Calculated properties

According to r2SCAN+U, MnMgLa2O6 in R-3 (at 600 K) has a cubic anharmonic force as a percentage of the harmonic force at classical thermal displacements of 18, a 100 × τ_4ph⁻¹/τ_total⁻¹ for heat-carrying modes of 27 and a coherences' conductivity κC as a percentage of total lattice thermal conductivity of 36.
According to r2SCAN+U, LaMn3Cr4O12 in Im-3 (at 600 K) has a cubic anharmonic force as a percentage of the harmonic force at classical thermal displacements of 18, a 100 × τ_4ph⁻¹/τ_total⁻¹ for heat-carrying modes of 7 and a coherences' conductivity κC as a percentage of total lattice thermal conductivity of 8.
According to r2SCAN+rVV10, Au3Nd3Sb4 in I-43d (at 300 K) has a cubic anharmonic force as a percentage of the harmonic force at classical thermal displacements of 19, a 100 × τ_4ph⁻¹/τ_total⁻¹ for heat-carrying modes of 4 and a coherences' conductivity κC as a percentage of total lattice thermal conductivity of 8.
At the r2SCAN+U level, MnAg2TeO6 in R3 (at 600 K) shows a cubic anharmonic force as a percentage of the harmonic force at classical thermal displacements of 21, a 100 × τ_4ph⁻¹/τ_total⁻¹ for heat-carrying modes of 21 and a coherences' conductivity κC as a percentage of total lattice thermal conductivity of 30.
At the r2SCAN+U level, GeVO4 in I-4 (at 600 K) shows a cubic anharmonic force as a percentage of the harmonic force at classical thermal displacements of 23, a 100 × τ_4ph⁻¹/τ_total⁻¹ for heat-carrying modes of 53 and a coherences' conductivity κC as a percentage of total lattice thermal conductivity of 20.
According to DFT (r2SCAN), CaMoN3 in C2/m (at 600 K) has a cubic anharmonic force as a percentage of the harmonic force at classical thermal displacements of 21, a 100 × τ_4ph⁻¹/τ_total⁻¹ for heat-carrying modes of 16 and a coherences' conductivity κC as a percentage of total lattice thermal conductivity of 14.
At the r2SCAN+U level, CrCu6O8 in Pm-3 (at 300 K) shows a cubic anharmonic force as a percentage of the harmonic force at classical thermal displacements of 17, a 100 × τ_4ph⁻¹/τ_total⁻¹ for heat-carrying modes of 6 and a coherences' conductivity κC as a percentage of total lattice thermal conductivity of 5.
At the r2SCAN+U level, Mo2YCaO8 in I-4 (at 600 K) shows a cubic anharmonic force as a percentage of the harmonic force at classical thermal displacements of 21, a 100 × τ_4ph⁻¹/τ_total⁻¹ for heat-carrying modes of 9 and a coherences' conductivity κC as a percentage of total lattice thermal conductivity of 35.